Computed values

[DFT-r2SCAN] Y2RhB10 (Pbam), (041) surface, ending in 3 B over 2 B: outer atoms move out from slab middle (B) = -0.15 Å
[r2SCAN+rVV10] C14H20Br3IN2 (C2/c): volume = 12.0 Å³ per atom
[DFT-HSE06] RbK2PdF5 (P4/mbm), (110) facet, terminated by a half-occupied layer of Rb2F2, with K beneath, from the bulk band edges: electron affinity = 2.05 eV
[DFT-HSE06] GeTaF7 (P2_1/m): calculated layer band gap = 6.03 eV
[r2SCAN+rVV10 with HSE06 band edges] CdI2-type HfSe2, point defect Br_{Se}, in the growth that favours it most: formation energy with Fermi level in mid gap = -0.37 eV
[r2SCAN+rVV10] La2Pd2Bi (P4/mbm), (110) facet, La-terminated, with 2 Bi beneath and, on the other side, Pd-terminated, with La2Pd2 beneath: mean surface energy = 1.14 J/m², mean tensile surface stress averaged over directions = 1.2 N/m
[r2SCAN+rVV10] Tl2PbGeS4 (P2_1/c), (010) facet, Tl-terminated, with S, 2 S (out of GeS2), Ge (out of GeS2), TlPb, S, S, TlPb, Tl, S, GeS2 and GeS2 beneath, from the bulk band edges: ionization potential = 5.73 eV
[DFT-r2SCAN] Zr0.75La0.25Ge (Pnma), random-alloy phase: volume = 20.8 Å³ per atom
[r2SCAN with HSE06 band edges] Na14Cd2O9 (P-3), N on O's site, site 6g at 0.04 0.69 0.66, in the growth that favours it most: formation energy with Fermi level at valence band top (charge +1) = 2.25 eV, formation energy with Fermi level at valence band top (charge 0) = 3.08 eV, formation energy with Fermi level at valence band top (charge -1) = 5.64 eV
[DFT-HSE06] h-BN, B_{N}-Al_{B} pair (remark: some electrons of Al_B(-2) may be the host's own): binding energy (positive if they attract) (Fermi level at the conduction band's bottom) = -0.21 eV
[DFT-HSE06] alpha-quartz SiO2 (P3_221), As_{Si}-Al_{Si} pair: metastable transition level above valence band (0/-1) = 5.62 eV, metastable transition level below conduction band (0/-1) = 2.17 eV, metastable transition level above valence band (-1/-2) = 5.42 eV, metastable transition level below conduction band (-1/-2) = 2.37 eV
[DFT-r2SCAN] TbWC2 (Pnma), (101) facet, Tb-terminated, with C and Tb beneath: tensile surface stress averaged over directions = -3.2 N/m
[DFT-HSE06] NaHF2 (Pnnm), (101) facet, F-terminated, with NaH beneath, from the bulk band edges: ionization potential = 9.97 eV
[r2SCAN+rVV10 with HSE06 band edges] Cd2SeS (P-4m2), point defect N_{S}, in the growth that favours it most: formation energy with Fermi level at valence band top (charge +2) = 3.19 eV, formation energy with Fermi level at valence band top (charge 0) = 3.40 eV, formation energy with Fermi level at valence band top (charge -1) = 3.88 eV
[DFT-HSE06] ZB GaAs, Te_{As}-O_{As} pair (remark: the host may rearrange around O_As–Te_As(0); shallow levels aren't counted): lowest stable charge = 0 e
[DFT-r2SCAN] Cr2IrB2 (Pnnm), (010) surface, ending in B over Ir: outer atoms move out from slab middle (B) = -0.16 Å